1. CoNi5 (P-6m2): DFT-LDA density of electronic states g(E) within roughly 0.2 eV on either side of the Fermi level 1.554 states/eV per atom, degree of spin polarisation around E<sub>F</sub> -78.49 %, highest spin moment of any atom 1.588 μ_B